First-principles data

1. [CeCl(OH)(H2O)6]²⁺(aq), dodecahedral ligand environment, total spin 0: B3LYP-D4/C-PCM with 12 explicit outer waters average Ce–Cl bond length 2.702 Å, mean bond length ⟨Ce–OH⟩ 2.083 Å, mean Ce–O(H2O) bond length 2.507 Å, count of donated hydrogen bonds to outer-sphere water 10, number of solute–outer water hydrogen bonds with the solute as acceptor 3